transition-state theory on optB88-vdW//r2SCAN+rVV10 (no better than guessing on published processes) run on bare Mo(110) vs. a-SiO2 (4.1 OH/nm²), initial uptake of TaCl5 with no inhibitor, precursor at 10 Pa (remark: r2SCAN+rVV10 missed its lab check on sticking probabilities; first steps on ideal surfaces, not a film's selectivity; one patch of a glass that a learned potential made; the slab has a lower form; this approach missed its lab check on selectivity; uptake on Mo(110) may be too high) finished: log10 of the uptake rate ratio of Mo(110) to SiO2 at 250 °C = 0.0, log10 of the uptake rate ratio of Mo(110) to SiO2 at 400 °C = 0.1, log10 of the uptake rate ratio of Mo(110) to SiO2 at 550 °C = 0.2